Calculated properties

When C15 HfW2 [Fd-3m] is calculated with linear response in PBEsol, with spin-orbit coupling, the electron-phonon coupling λ, with spin-orbit coupling is 0.20.
We ran hybrid DFT (HSE06) on monoclinic Sr3CaHf4O12 [Pm] and found that its volume is 13.4 Å³ per atom.
We ran DFT (r2SCAN) on orthorhombic MgAl2S4 [Pnma] and found that its electronic permittivity by r2SCAN is 4.96.
When tetragonal WMo2O6 [P42/mnm] (temperature: 300, mass of: Mo, mass: 183.8) is calculated with Boltzmann equation in r2SCAN+U, with Mo's mass set to 183.8 (remark: without scattering by spins), the lattice thermal conductivity along b at 300 K by the Boltzmann equation in r2SCAN+U, with one element's mass changed is 28.10 W/(m K) and the lattice thermal conductivity along c at 300 K by the Boltzmann equation in r2SCAN+U, with one element's mass changed is 25.16 W/(m K).
We ran r2SCAN, with independent particles on cubic Tm3InN [Pm-3m] and found that its film's extinction coefficient k at 365 nm is 2.51 and its film's refractive index n at 365 nm is 2.07.
When a (311)-oriented MgCu2-type GdAl2 surface is calculated with DFT (r2SCAN), the work function is 3.62 eV.
When Mg2ZnN2 [I4/mmm] is calculated with hybrid DFT (HSE06), the lattice thermal conductivity in its best direction at 300 K by the Boltzmann equation in HSE06 is 47.76 W/(m K).
We ran DFT (r2SCAN) on monoclinic Ho2Pt8B [Pm] and found that its phonon-limited resistivity at 300 K along the best direction in r2SCAN is 40.82 μΩ cm, its ratio of the highest to the lowest resistivity by direction in r2SCAN is 2.07, its phonon-limited resistivity at 77 K by Ziman's formula in r2SCAN is 11.82 μΩ cm, its rise of the phonon-limited resistivity with temperature at 300 K in r2SCAN is 0.350 % per K, its Drude lifetime of the electrons at 300 K in r2SCAN is 9.1 fs and its plasma energy in r2SCAN is 3.08 eV.
We ran DFT (r2SCAN) on a (021)-oriented orthorhombic MnPd6Zn5 surface [Cmmm] and found that its surface energy is 1.64 J/m².
We ran r2SCAN+U on monoclinic ScCrSbO6 [Cc] and found that its bulk modulus is 177 GPa.
We ran DFT (r2SCAN) on hexagonal ScRh3Ge2 [P63/mmc] and found that its density is 9.12 g/cm³, its energy above competing phases is 9 meV/atom, its cohesive energy is 5.52 eV/atom and its states at Fermi level is 0.32 per eV per atom.
When CuPt-ordered GaAlAs2 [R3m] is calculated with ensemble Monte Carlo (on r2SCAN's valleys corrected by HSE06), the mean velocity of electrons over their first 50 nm at 100 kV/cm is 3.20 10⁷ cm/s and the drift velocity of electrons at 100 kV/cm is 0.99 10⁷ cm/s.
When rhombohedral MgCN2 [R-3m] is calculated with r2SCAN+rVV10, the shear modulus is 27 GPa and the Young's modulus is 76 GPa.
When monoclinic InAl2As3 [Cc] is calculated with r2SCANh, the static dielectric constant is 11.1.
When orthorhombic BaTb2O4 [Pnma] is calculated with hybrid DFT (HSE06) (remark: 4f levels left out), the calculated band gap is 4.73 eV.
We ran Boltzmann equation in r2SCAN, with Ge's mass set to 28.1 on tetragonal GeSiS4 [I-4] (temperature: 300, mass of: Ge, mass: 28.1) and found that its mean lattice thermal conductivity at 300 K by the Boltzmann equation in r2SCAN, with one element's mass changed is 11.06 W/(m K), its lattice thermal conductivity in its best direction at 300 K by the Boltzmann equation in r2SCAN, with one element's mass changed is 12.97 W/(m K), its lattice thermal conductivity in its worst direction at 300 K by the Boltzmann equation in r2SCAN, with one element's mass changed is 10.10 W/(m K), its ratio of the best direction's lattice thermal conductivity to the worst's at 300 K by the Boltzmann equation in r2SCAN, with one element's mass changed is 1.28, its mean lattice thermal conductivity with one isotope of each element at 300 K by the Boltzmann equation in r2SCAN, with one element's mass changed is 11.25 W/(m K) and its mean width of the phonons, as a share of their frequency, at 300 K by the Boltzmann equation in r2SCAN, with one element's mass changed is 0.70 %.
When cubic TaRu3 [Pm-3m] is calculated with DFT (r2SCAN), the volume is 14.5 Å³ per atom.
When orthorhombic Na2SiS3 [Cmc21] is calculated with r2SCAN+rVV10, the density is 2.01 g/cm³, the energy above competing phases is 38 meV/atom and the cohesive energy is 3.87 eV/atom.
We ran r2SCANh on orthorhombic BaTiNb4O13 [Cmcm] and found that its magnetic moment is 0.00 μB per atom.
We ran DFT (r2SCAN) on a (301)-oriented tetragonal Mn8Co surface [I4/mmm] and found that its work function is 4.44 eV.
We ran a photodiode's simulation (drift-diffusion, with HSE06's gap and AMSET on r2SCAN's bands) on monoclinic YAlSe3 [Pm] and found that its photodiode bandwidth is 1.06 GHz, its bandwidth-efficiency product is 1.06 GHz, its saturation current density is 76.3 A/cm² and its quantum efficiency at 193 nm is 100 %.
When monoclinic Co3Ni7 [C2/m] is calculated with r2SCAN, from the optical spectrum, the plasma energy of the free electrons is 6.72 eV.
We ran r2SCAN+U on triclinic MgFeVMo3O14 [P1] (temperature: 300, grain: 50) and found that its share of the heat-carrying phonons' scattering that is by four-phonon collisions at 300 K by the Boltzmann equation in r2SCAN+U is 39.5 %, its free path beyond which half of the heat is carried at 300 K by the Boltzmann equation in r2SCAN+U is 1.0 nm and its share of the lattice thermal conductivity in r2SCAN+U at 300 K that is left in grains of 50 nm is 96 %.
We ran DFT (r2SCAN) on a (100)-oriented rock-salt ZnO surface [Fm-3m] and found that its surface energy is 0.85 J/m².